Calculations on a (100) slab of PtAuF₆ in P1̄ (terminated by half a layer of AuF₂, with F beneath, from the bulk band edges) with DFT-HSE06 yield a valence band maximum below the vacuum level of 9.4 eV.
With DFT-r2SCAN, we obtain for Y₆Ge₃S₁₄ in P3 a nearest-neighbour Ge–S distance of 2.20 Å and a nearest-neighbour Y–S distance of 2.72 Å.
Calculations on the (001) surface of Ba2CaPd3O6 in Fmmm (ending in half a plane of Ba over 2 O) with DFT-r2SCAN yield a depth of empty surface states below the conduction band minimum of 0.33 eV and a half the trace of the surface stress tensor (tensile positive) of -0.6 N/m.
With DFT-r2SCAN, we obtain for the (103) surface of La6Sn3O2 in I4/mmm (ending in Sn over 2 La) a Δz of surface Sn (positive away from the slab center) of -0.28 Å.
Calculations on a Zn vacancy (V_{Zn}) in Sr₂ZnSbP in P2₁/m with DFT-HSE06 (remark: further charges may be stable) yield an E(2+/0) - E_VBM of 0.05 eV, an E_CBM - E(2+/0) of 0.94 eV, an E(0/2−) - E_VBM of 0.45 eV and an E_CBM - E(0/2−) of 0.54 eV.
With DD-RSH-CAM, we obtain for C incorporated on the O sublattice (C_{O}) in NASICON-type rubidium zirconium phosphate (36f (0.05, 0.21, 0.2)) (remark: further charges may be stable) an E(−/2−) - E_VBM of 6.78 eV and an E_CBM - E(−/2−) of 2.17 eV.
With DFT-r2SCAN, we obtain for a neutral Pt vacancy in MgPt5As in P4/mmm (site 4i at 0 0.5 0.28, Pt-rich) a defect formation energy of 1.1 eV.
Calculations on an isolated La solute atom in WGe₂ (tungsten digermanide) in Pnma with DFT-r2SCAN (remark: it replaces W; with a chemical potential of 0.0 eV for the replaced atom) yield a dissolution energy from the elemental solute of 2.39 eV.